Calculations on the point defect V_Li^0 in lithium barium arsenide Li2BaAs2 in I4/mmm, no. 139 (45 atoms per supercell) with HSE yield a calculated largest gap near EF of 0.642 eV and a calculated energy separation between the highest filled and lowest empty states of 0.000 eV.
Calculations on the point defect S_O in barium lanthanum tantalum oxide Ba2LaTaO6 in R-3, no. 148 (1 in every 18 substituted) with HSE yield a calculated largest gap near EF of 3.996 eV and a calculated energy separation between the highest filled and lowest empty states of 3.996 eV.
With vdW-DF2, we obtain for ZrGeSiN4 in I212121, no. 24 a calculated largest gap near EF of 2.255 eV and a calculated energy separation between the highest filled and lowest empty states of 2.255 eV.
Calculations on β-V2O5 with GW (G0W0@r2SCAN) yield a calculated largest gap near EF of 2.945 eV and a calculated energy separation between the highest filled and lowest empty states of 2.945 eV. When V2O5 (Pmmn) is measured, the band gap is 2.1 eV.
With HSE, we obtain for the point defect Al_In (next to 3 As and 1 P) in In2Ga3PAs4 in Cm, no. 8 (1 in every 6 substituted) a calculated largest gap near EF of 1.173 eV and a calculated energy separation between the highest filled and lowest empty states of 1.173 eV.
With HSE, we obtain for Ca6GeO8 in Fm-3m, no. 225 a calculated largest gap near EF of 4.364 eV and a calculated energy separation between the highest filled and lowest empty states of 4.364 eV.
Calculations on the point defect V_Ba^0 (10-fold site) in sodium barium nickel oxide NaBa2Ni3O6 in Fmmm, no. 69 (24 atoms per supercell) with HSE (remark: doubtful) yield a calculated largest gap near EF of 1.844 eV.
With HSE, we obtain for Ca substituting for Mg in wurtzite MgSe in P63mc (1 in 18) a calculated largest gap near EF of 3.598 eV and a calculated energy separation between the highest filled and lowest empty states of 3.598 eV. Experiment gives undoped MgSe (zinc blende, F-43m) a band gap of 4.05 eV (300 K).
Calculations on the point defect v_V^0 in aluminum vanadium oxide AlVO4 in Pnc2, no. 30 (24 atoms per supercell) with DD-RSH-CAM yield a calculated largest gap near EF of 2.606 eV, a calculated energy separation between the highest filled and lowest empty states of 2.606 eV, a net μ_spin per cell of 5 μB and a maximum spin magnetic moment on a single atom of 0.805 μB.
Calculations on Li3SbS4 in I-42m, no. 121 with DFT-LDA yield a calculated largest gap near EF of 2.137 eV and a calculated energy separation between the highest filled and lowest empty states of 2.137 eV.
With r2SCAN+rVV10, we obtain for the point defect V_Br^0 in calcium manganese bromide Ca2MnBr6 in P-31m, no. 162 (27 atoms per supercell) a calculated largest gap near EF of 1.785 eV and a calculated energy separation between the highest filled and lowest empty states of 1.049 eV.
With HSE, we obtain for the potassium titanium tungsten nitride K2TiWN4 in I-4, no. 82 a calculated largest gap near EF of 2.970 eV and a calculated energy separation between the highest filled and lowest empty states of 2.970 eV.